Computed values

compound  symmetry  system  functional  result  experiment
orthorhombic ordered Mg1.5Cd1.5MnTe4  #31  -  r²SCAN+rVV10  enthalpy of formation -0.7 eV per atom  -
monoclinic K3OsN3  #12  -  r²SCAN+rVV10  enthalpy of formation -0.2 eV per atom  -
tetragonal Ti2Cu2In  #139  no spin  r²SCAN  average volume per atom 16 Å3/atom  -
NaVO3  P4mm  -  r²SCAN  ρ 3.49 g cm⁻³; formation energy with respect to competing phases 76 meV atom⁻¹; cohesive energy E_c 5.28 eV per atom  NaVO3 (β, metamunirite, Pnma): density = 2.92 g/cm³ (calculated from unit cell, X-ray)